Computed values

the gas-phase ligand exchange HfCl4 + Zn(C2H5)2 → Hf(C2H5)Cl3 + Zn(C2H5)Cl
functional: r2SCAN-D4//ωB97X-D3(BJ)
remark: not checked against measurements
reaction enthalpy at 298 K: 21.9 kJ/mol

gas-phase reaction CuCp + H2O → Cu(OH) + CpH
functional: CCSD(T)//PBE0-D3(BJ)
remark: not checked against measurements; a large T1 diagnostic
reaction enthalpy at 298 K: 90.7 kJ/mol

silyl-transfer reaction SiH2I2 + SiH4 → SiH3SiHI2 + H2 in the gas phase
functional: CCSD(T)//ωB97X-D3(BJ)
remark: not checked against measurements
reaction enthalpy at 298 K: 4.6 kJ/mol

gas-phase reaction Zn(CH3)2 + CH3OH → Zn(CH3O)(CH3) + CH4
functional: ωB97M-V//ωB97X-D3(BJ)
reaction enthalpy at 298 K: -57.1 kJ/mol
Gibbs energy of reaction at 100 °C and 1 bar: -53.9 kJ/mol
Gibbs energy of reaction at 200 °C and 1 bar: -52.5 kJ/mol
Gibbs energy of reaction at 300 °C and 1 bar: -50.9 kJ/mol
Gibbs energy of reaction at 400 °C and 1 bar: -49.2 kJ/mol

vapor-phase ligand metathesis of RhF6 with SiH2Cl2 giving RhHF5 and SiHCl2F
functional: CCSD(T)//ωB97X-D3(BJ)
remark: not checked against measurements; a large T1 diagnostic; a species has a lower, rearranged form
reaction enthalpy at 298 K: -190.8 kJ/mol

vapor-phase ligand metathesis of SnCl4 with Al(CH3)3 giving Sn(CH3)Cl3 and Al(CH3)2Cl
functional: ωB97M-V//ωB97X-D3(BJ)
remark: not checked against measurements
reaction enthalpy at 298 K: -105.7 kJ/mol
Gibbs energy of reaction at 100 °C and 1 bar: -112.8 kJ/mol
Gibbs energy of reaction at 200 °C and 1 bar: -114.7 kJ/mol
Gibbs energy of reaction at 300 °C and 1 bar: -116.7 kJ/mol
Gibbs energy of reaction at 400 °C and 1 bar: -118.6 kJ/mol

the gas-phase oxidative addition PtCl2(CO)2 + NH3 → PtH(NH2)Cl2(CO)2
functional: CCSD(T)//ωB97X-D3(BJ)
remark: the same calculation in ωB97M-V missed its lab check on transition metals' reaction enthalpies
reaction enthalpy at 298 K: 154.6 kJ/mol

the gas-phase ligand exchange RhCl(CO)2 + Zn(C2H5)2 → Rh(C2H5)(CO)2 + Zn(C2H5)Cl
functional: r2SCAN-D4//ωB97X-D3(BJ)
remark: not checked against measurements
reaction enthalpy at 298 K: -91.4 kJ/mol